Relaxed structures from a DFT study of Au on Si's site next to interstitial Cr in Si (Fd-3m)

They can include metastable forms and reference structures, such as a clean host or a free molecule. Learned potentials proposed many of the starting structures, and made any amorphous part.

A periodic cell (AuCrSi215, net moment 3 μB), relaxed in HSE06:
217
Lattice="16.3327 0 0 0 0 16.3327 0 -16.3327 0" pbc="T T T"
Si 6.166 -15.602 0.63
Si 8.898 -2.001 0.63
Si 0.684 -15.652 0.68
Si 11.58 -15.642 0.67
Si 3.412 -12.941 0.688
Si 8.857 -12.919 0.67
Si 14.298 -12.927 0.678
Si 0.683 -10.213 0.683
Si 6.128 -10.209 0.68
Si 11.573 -10.202 0.678
Si 3.409 -7.498 0.671
Si 8.848 -7.483 0.68
Si 14.287 -7.484 0.683
Si 0.669 -4.757 0.671
Si 11.559 -4.755 0.688
Si 6.121 -4.749 0.701
Si 3.417 -2.046 0.701
Si 14.29 -2.039 0.68
Si 7.612 -0.555 1.915
Si 4.783 -14.309 2.037
Si 15.654 -14.292 2.041
Si 10.253 -14.247 2.032
Si 2.045 -11.576 2.041
Si 7.489 -11.572 2.038
Si 12.943 -11.556 2.036
Si 4.763 -8.852 2.044
Si 15.635 -8.864 2.038
Si 10.208 -8.845 2.041
Si 1.959 -6.208 2.005
Si 7.489 -6.119 2.039
Si 12.923 -6.122 2.041
Si 10.19 -3.384 2.037
Si 15.647 -3.403 2.044
Si 2.048 -0.678 2.039
Si 12.928 -0.678 2.038
Si 4.719 -3.447 2.071
Si 3.31 -4.857 3.326
Au 6.271 -1.895 3.256
Si 3.417 -15.673 3.406
Si 14.29 -15.652 3.4
Si 8.898 -15.602 3.361
Si 0.682 -12.934 3.404
Si 6.129 -12.937 3.399
Si 11.595 -12.904 3.398
Si 3.403 -10.215 3.404
Si 8.847 -10.209 3.4
Si 14.289 -10.211 3.406
Si 0.642 -7.525 3.418
Si 6.133 -7.486 3.394
Si 11.565 -7.485 3.404
Si 14.284 -4.763 3.404
Si 8.826 -4.749 3.406
Si 0.681 -2.034 3.394
Si 11.563 -2.038 3.399
Si 7.491 -14.309 4.744
Si 10.19 -0.676 4.744
Si 2.051 -14.299 4.757
Si 12.927 -14.293 4.761
Si 4.766 -11.577 4.761
Si 10.207 -11.572 4.761
Si 15.651 -11.574 4.763
Si 2.039 -8.86 4.766
Si 7.483 -8.852 4.764
Si 12.926 -8.848 4.763
Si 4.76 -6.149 4.768
Si 10.201 -6.116 4.757
Si 15.639 -6.128 4.766
Si 2.018 -3.407 4.768
Cr 4.766 -3.401 4.761
Si 7.456 -3.447 4.808
Si 12.922 -3.4 4.761
Si 4.719 -0.71 4.808
Si 15.647 -0.684 4.764
Si 6.121 -15.673 6.11
Si 11.559 -15.66 6.115
Si 0.669 -15.643 6.118
Si 3.404 -12.937 6.123
Si 8.84 -12.941 6.115
Si 14.287 -12.932 6.123
Si 0.678 -10.217 6.13
Si 6.124 -10.215 6.124
Si 11.567 -10.213 6.123
Si 3.393 -7.495 6.135
Si 8.856 -7.498 6.118
Si 14.283 -7.489 6.13
Si 0.672 -4.774 6.135
Si 11.562 -4.762 6.123
Si 8.826 -2.046 6.11
Si 14.284 -2.043 6.124
Si 6.201 -4.857 6.218
Si 3.31 -1.965 6.218
Si 4.77 -14.299 7.477
Si 10.207 -14.293 7.479
Si 15.645 -14.288 7.487
Si 2.041 -11.578 7.486
Si 7.487 -11.576 7.483
Si 12.929 -11.57 7.484
Si 4.761 -8.86 7.489
Si 10.211 -8.854 7.487
Si 15.649 -8.85 7.486
Si 2.035 -6.132 7.492
Si 12.921 -6.126 7.486
Si 4.76 -3.407 7.51
Si 10.201 -3.397 7.477
Si 15.639 -3.406 7.489
Si 7.489 -0.678 7.48
Si 12.923 -0.68 7.483
Si 7.522 -6.208 7.568
Si 1.959 -0.645 7.568
Si 8.848 -15.652 8.844
Si 14.287 -15.655 8.845
Si 0.679 -12.934 8.849
Si 6.123 -12.934 8.845
Si 11.568 -12.931 8.841
Si 3.398 -10.217 8.85
Si 8.845 -10.213 8.845
Si 14.289 -10.21 8.847
Si 11.566 -7.488 8.849
Si 14.283 -4.769 8.85
Si 6.133 -2.034 8.847
Si 11.565 -2.043 8.845
Si 3.409 -15.643 8.858
Si 0.675 -7.492 8.853
Si 6.109 -7.525 8.886
Si 3.393 -4.774 8.855
Si 8.856 -4.757 8.858
Si 0.642 -2.057 8.886
Si 2.04 -14.288 10.215
Si 7.487 -14.292 10.206
Si 12.931 -14.289 10.203
Si 4.764 -11.574 10.209
Si 10.211 -11.569 10.203
Si 15.652 -11.57 10.208
Si 2.041 -8.85 10.211
Si 7.49 -8.864 10.225
Si 12.93 -8.848 10.208
Si 4.761 -6.128 10.221
Si 10.211 -6.126 10.215
Si 15.649 -6.126 10.211
Si 2.039 -3.406 10.221
Si 7.483 -3.404 10.213
Si 12.926 -3.403 10.209
Si 4.763 -0.684 10.213
Si 10.208 -0.68 10.206
Si 15.635 -0.677 10.225
Si 0.683 -15.655 11.573
Si 6.128 -15.652 11.57
Si 11.573 -15.65 11.562
Si 3.404 -12.932 11.573
Si 8.849 -12.927 11.562
Si 14.292 -12.931 11.568
Si 0.68 -10.21 11.571
Si 6.122 -10.211 11.571
Si 11.569 -10.207 11.568
Si 3.398 -7.489 11.577
Si 8.845 -7.484 11.573
Si 14.289 -7.487 11.571
Si 0.678 -4.769 11.577
Si 6.124 -4.763 11.576
Si 11.567 -4.763 11.573
Si 3.403 -2.043 11.576
Si 8.847 -2.039 11.57
Si 14.289 -2.045 11.571
Si 4.766 -14.293 12.933
Si 10.214 -14.286 12.919
Si 15.657 -14.289 12.929
Si 2.043 -11.57 12.931
Si 7.491 -11.556 12.917
Si 12.932 -11.568 12.928
Si 4.764 -8.848 12.934
Si 10.211 -8.842 12.929
Si 15.652 -8.848 12.93
Si 2.041 -6.126 12.939
Si 7.487 -6.122 12.937
Si 12.929 -6.123 12.931
Si 4.766 -3.4 12.938
Si 10.207 -3.401 12.933
Si 15.651 -3.403 12.934
Si 2.045 -0.68 12.937
Si 7.489 -0.678 12.933
Si 12.943 -0.676 12.917
Si 3.412 -15.66 14.301
Si 14.298 -15.65 14.287
Si 8.857 -15.642 14.28
Si 0.686 -12.931 14.292
Si 6.129 -12.904 14.265
Si 11.572 -12.927 14.288
Si 3.404 -10.213 14.293
Si 8.849 -10.202 14.287
Si 14.292 -10.207 14.292
Si 0.679 -7.488 14.295
Si 6.123 -7.485 14.295
Si 11.568 -7.481 14.292
Si 3.404 -4.762 14.298
Si 8.84 -4.755 14.301
Si 14.287 -4.763 14.293
Si 0.682 -2.043 14.295
Si 6.129 -2.038 14.297
Si 11.595 -2.037 14.265
Si 12.941 -14.286 15.646
Si 7.495 -14.247 15.607
Si 10.214 -11.559 15.646
Si 15.657 -11.569 15.65
Si 2.04 -8.854 15.649
Si 12.931 -8.842 15.65
Si 15.645 -6.126 15.649
Si 10.253 -0.672 15.608
Si 2.048 -14.293 15.653
Si 4.766 -11.572 15.653
Si 7.487 -8.845 15.652
Si 4.77 -6.116 15.659
Si 10.207 -6.119 15.653
Si 2.051 -3.397 15.659
Si 7.491 -3.384 15.67
Si 12.927 -3.401 15.653
Si 4.783 -0.676 15.67
Si 15.654 -0.68 15.652
